{"formula": "Ca2Fe4Si3As", "sg": "#38", "xc": "r2SCAN meta-GGA", "maximum on-site magnetic moment [μ_B]": 2.52, "saturation magnetic polarisation Js [T]": 0.00, "abs((N_↑ − N_↓)/(N_↑ + N_↓)) at EF [%]": 0.00, "ferromagnetic stabilization energy relative to the lowest competing magnetic order [meV per magnetic atom]": -16}